With r2SCAN, we obtain for rhombohedral Bi₂(CN₂)₃ (No. 167) a net magnetic moment μ of 0.00 μ_B/atom.